Calculated properties

Compound, Space group, Case, experimental value, Functional, Result
Mn3N2, I4/mmm, -, "a = 2.974, c = 12.126 Å (tetragonal)", DFT-PBEsol, lattice constant a 2.813 Å; lattice constant c 11.57 Å
Mg3Ag4Al, No. 166, "Cd incorporated on the Al sublattice, 1 in 4", -, DFT-r2SCAN, lattice constant a 4.630 Å; lattice constant c 22.75 Å; mean distance from the doped site to its 8 nearest neighbours 2.891 Å; change in volume per atom 1.145 %
LaPd2GaGe, No. 129, -, -, DFT-r2SCAN, lattice constant a 4.345 Å; lattice constant c 10.32 Å; density 8.423 g/cm³; mean distance to the nearest neighbour 2.678 Å; shortest distance between two atoms 2.487 Å
wurtzite-derived beta-CuGaO2, -, "In incorporated on the Ga sublattice, 25% In", -, DFT-r2SCAN, lattice constant a 5.490 Å; lattice constant b 6.526 Å; lattice constant c 5.519 Å; mean distance from the doped site to its 4 nearest neighbours 2.087 Å; change in volume per atom 5.007 %